Simulation summary

rhombohedral InAlAsSb (space group R3m, no. 160) by HISS → calculated band gap 0.63 eV
Zr3TaSi2 (space group Fmm2), (110) surface, 9.0 Å film by HSE06 → calculated band gap 0.00 eV
La2Y2Ge2O (space group I4/mmm), (100) surface, 4.5 Å film by r2SCAN+D3(BJ)-ATM → calculated band gap 0.00 eV
Cd5S2Se2Te (space group Cm), (010) surface, 4.3 Å film by HSE06 → calculated band gap 2.89 eV
tetragonal VNiGa (110) surface (space group I4mm, no. 107), 15.1 Å thick film by HSE06 → calculated band gap 0.00 eV
Mg<sub>2</sub>PtAg<sub>3</sub>O<sub>6</sub>, (010)-oriented slab, thickness ≈ 14 Å, indexed as {11-20} in the underlying hexagonal cell, Ba substituted for the outermost Mg by HSE06 → calculated band gap 0.00 eV
La5Ag4Cu (space group P4/mmm), (101) surface, 10.8 Å film by HSE06 → calculated band gap 0.00 eV
monoclinic CoPt<sub>2</sub>Ni<sub>3</sub> (010) surface (space group Cm, no. 8), 7.9 Å thick film by HSE06 → calculated band gap 0.00 eV
tetragonal Li<sub>2</sub>SeO<sub>4</sub> (space group P4<sub>1</sub>22, no. 91) by DD-PBE0 → calculated band gap 4.91 eV
trigonal MgCd<sub>3</sub>STe<sub>3</sub> (11-20) surface (space group P3m1, no. 156), 6.7 Å thick film by N12-SX → calculated band gap 2.75 eV
Au3In3Sb (space group R-3), (11-20) surface, 8.3 Å film by HSEsol → calculated band gap 0.00 eV
tetragonal V<sub>8</sub>Pt (101) surface (space group I4/mmm, no. 139), 11.4 Å thick film by GAM → calculated band gap 0.00 eV